Simulation summary

According to HSE06, the (100) surface plane of Ca₃Ag₂ (P4/mbm, tetragonal) (t_film = 12.0 Å) has a workfunction of 2.93 eV.
At the vdW-DF2 level, a neutral aluminum-on-zinc antisite defect in Ti₂ZnAl₃ (P6₃/mmc, hexagonal) (36-atom simulation cell) shows a DOS within ~0.4 eV of EF of 0.669 states/eV per atom.
According to r2SCAN, the (001) surface plane of SbAlTe₃ (P1̄, triclinic) (t_film = 21.5 Å) has a surface energy γ of 0.03 J m-2.
According to r2SCAN-L, the (100) surface plane of Sn₅Se₅S (C2/m, monoclinic) (t_film = 12.2 Å) has a DOS within ~0.2 eV of EF of 0.548 states/eV per atom.